DFT results

orthorhombic PtPdGeSi in Pmc21, No. 26, (010) face, slab thickness = 18.3 Å
functional: MACE-MPA-0 (machine-learned potential)
E_surf: 1.44 J/m2

monoclinic Ni2PdSb4 in C2/m, No. 12
functional: PBE
remark: doubtful: it includes the strain energy of another functional's geometry
ΔH_f: -0.08 eV atom⁻¹

demicheleite-(I) (BiSI), phosphorus at the sulfur position (PS), site fraction 1/8
functional: PBE+D3(BJ)
a: 8.426 Å
b: 4.161 Å
c: 10.21 Å
doped-site bond distance d_avg, averaged over the 3 nearest neighbours: 2.709 Å
ΔV_atom/V_atom: 0.095 %

cubic KI in Pm-3m, No. 221, tellurium at the iodine position (TeI), site fraction 1/16
functional: PBEsol
net magnetic moment of the simulation cell (spin only): 1 μ_B